Calculated properties

Crystal & Space group & Functional & Result \\
\hline
Y3Au3Sb4 & I-43d, cubic & r²SCAN + SOC & valence-band spin splitting Δv 2 meV; SOC-induced conduction-band spin splitting 0.00 meV \\
Mg3WO6 & Pa-3, cubic & r²SCAN + SOC & valence-band spin splitting Δv 0.00 meV; valence-band spin-splitting coefficient α 0.00 eV Å; SOC-induced conduction-band spin splitting 0.00 meV; conduction band spin splitting parameter αc 0.00 eV Å \\
RbCo5S8 & C2/m & r²SCAN + SOC & valence-band spin splitting Δv 0.00 meV; valence-band spin-splitting coefficient α 0.00 eV Å; SOC-induced conduction-band spin splitting 0.00 meV; conduction band spin splitting parameter αc 0.00 eV Å \\
C3H7NO & P-1, triclinic & r²SCAN + SOC & valence-band spin splitting Δv 0.00 meV; valence-band spin-splitting coefficient α 0.00 eV Å; SOC-induced conduction-band spin splitting 0.00 meV; conduction band spin splitting parameter αc 0.00 eV Å \\
InSbO4 & P2_1/c, monoclinic & r²SCAN + SOC & valence-band spin splitting Δv 0.00 meV; valence-band spin-splitting coefficient α 0.00 eV Å; SOC-induced conduction-band spin splitting 0.00 meV; conduction band spin splitting parameter αc 0.00 eV Å \\
CsSrNbO4 & P2_1/m, monoclinic & r²SCAN + SOC & valence-band spin splitting Δv 0.00 meV; valence-band spin-splitting coefficient α 0.00 eV Å; SOC-induced conduction-band spin splitting 0.00 meV; conduction band spin splitting parameter αc 0.00 eV Å \\
K2Ni3Se4 & Fmmm, orthorhombic & r²SCAN + SOC & valence-band spin splitting Δv 0.00 meV; valence-band spin-splitting coefficient α 0.00 eV Å; SOC-induced conduction-band spin splitting 0.00 meV; conduction band spin splitting parameter αc 0.00 eV Å \\
Mg3Ga2Cl8 & C2/m & r²SCAN + SOC & valence-band spin splitting Δv 0.00 meV; valence-band spin-splitting coefficient α 0.00 eV Å; SOC-induced conduction-band spin splitting 0.00 meV; conduction band spin splitting parameter αc 0.00 eV Å \\
cubic BaCl2 & Fm-3m & r²SCAN + SOC & valence-band spin splitting Δv 0.00 meV; valence-band spin-splitting coefficient α 0.00 eV Å; SOC-induced conduction-band spin splitting 0.00 meV; conduction band spin splitting parameter αc 0.00 eV Å \\
CaTi2O5 & Pmmn, orthorhombic & r²SCAN + SOC & valence-band spin splitting Δv 0.00 meV; valence-band spin-splitting coefficient α 0.00 eV Å; SOC-induced conduction-band spin splitting 0.00 meV; conduction band spin splitting parameter αc 0.00 eV Å \\
BiSF & P6_3mc, hexagonal & r²SCAN + SOC & valence-band spin splitting Δv 37 meV; SOC-induced conduction-band spin splitting 680 meV \\
SrTeCl6 & R-3, rhombohedral & r²SCAN + SOC & valence-band spin splitting Δv 0.00 meV; valence-band spin-splitting coefficient α 0.00 eV Å; SOC-induced conduction-band spin splitting 0.00 meV; conduction band spin splitting parameter αc 0.00 eV Å \\
C10H10O6 & C2/c, monoclinic & r²SCAN + SOC & valence-band spin splitting Δv 0.00 meV; valence-band spin-splitting coefficient α 0.00 eV Å; SOC-induced conduction-band spin splitting 0.00 meV; conduction band spin splitting parameter αc 0.00 eV Å \\
BaSiTeO6 & P312 & r²SCAN + SOC & valence-band spin splitting Δv 9 meV; SOC-induced conduction-band spin splitting 0.00 meV \\
Tl2HgSnS4 & I-42m, tetragonal & r²SCAN + SOC & valence-band spin splitting Δv 0.00 meV; SOC-induced conduction-band spin splitting 0.00 meV; conduction band spin splitting parameter αc 0.12 eV Å \\
PtGaS & P2_1, monoclinic & r²SCAN + SOC & valence-band spin splitting Δv 66 meV; SOC-induced conduction-band spin splitting 90 meV \\
Zr2NiRuBi2 & I-42d, tetragonal & r²SCAN + SOC & valence-band spin splitting Δv 6 meV; valence-band spin-splitting coefficient α 0.22 eV Å; SOC-induced conduction-band spin splitting 0.00 meV \\
SiAs4Se8 & F-43m, cubic & r²SCAN + SOC & valence-band spin splitting Δv 2 meV; valence-band spin-splitting coefficient α 0.09 eV Å; SOC-induced conduction-band spin splitting 0.00 meV; conduction band spin splitting parameter αc 0.05 eV Å \\
TlInS2 & R-3m, rhombohedral & r²SCAN + SOC & valence-band spin splitting Δv 0.00 meV; valence-band spin-splitting coefficient α 0.00 eV Å; SOC-induced conduction-band spin splitting 0.00 meV; conduction band spin splitting parameter αc 0.00 eV Å \\
YIn(BO3)2 & R-3, rhombohedral & r²SCAN + SOC & valence-band spin splitting Δv 0.00 meV; valence-band spin-splitting coefficient α 0.00 eV Å; SOC-induced conduction-band spin splitting 0.00 meV; conduction band spin splitting parameter αc 0.00 eV Å \\
C3H10CdCl3N & Pnma, orthorhombic & r²SCAN + SOC & valence-band spin splitting Δv 0.00 meV; valence-band spin-splitting coefficient α 0.00 eV Å; SOC-induced conduction-band spin splitting 0.00 meV; conduction band spin splitting parameter αc 0.00 eV Å \\
Ba2Zn(BO3)2 & C2/m, monoclinic & r²SCAN + SOC & valence-band spin splitting Δv 0.00 meV; valence-band spin-splitting coefficient α 0.00 eV Å; SOC-induced conduction-band spin splitting 0.00 meV; conduction band spin splitting parameter αc 0.00 eV Å \\
Nb4Rh5As5 & I-4, tetragonal & r²SCAN + SOC & valence-band spin splitting Δv 7 meV; valence-band spin-splitting coefficient α 0.07 eV Å; SOC-induced conduction-band spin splitting 0.00 meV; conduction band spin splitting parameter αc 0.06 eV Å \\
PtGeAs & Pbca, orthorhombic & r²SCAN + SOC & valence-band spin splitting Δv 0.00 meV; valence-band spin-splitting coefficient α 0.00 eV Å; SOC-induced conduction-band spin splitting 0.00 meV; conduction band spin splitting parameter αc 0.00 eV Å \\